orthorhombic SrSn(001)/cubic Na₂Se(110) by r2SCAN+rVV10 → d_min (film–substrate) 2.90 Å, dipole-induced potential shift at the interface 0.77 eV